{"compound": "In₂AuAg", "space_group": "Fm3̄m, #225", "method": "PBEsol", "remark": "doubtful: the cell is unstable against strain in DFT", "elastic constant C11 [GPa]": 66.32, "elastic constant C12 [GPa]": 85.08, "elastic constant C44 [GPa]": -8.02}